DFT results

a-InGaZnO4, In atom (bonded to 5 O; to 6 O without the defect; 2.37 Å from the defect) at an O vacancy holding one H (charge -1; as H on metal; the missing O was bonded to 2 Ga and 1 Zn; nearest metals In at 2.0 Å, In at 2.1 Å, In at 2.4 Å, Ga at 2.8 Å and Ga at 3.5 Å) | LAK on r2SCAN geometries (remark: such values missed their lab check, which had only other elements; a learned potential made the glass; it may ionize in a larger cell; metals trap two of the electrons, and in HSE06 such forms are almost never as stable as charge +1) | ¹¹⁵In quadrupole coupling C_Q (eQV_zz/h) -343 MHz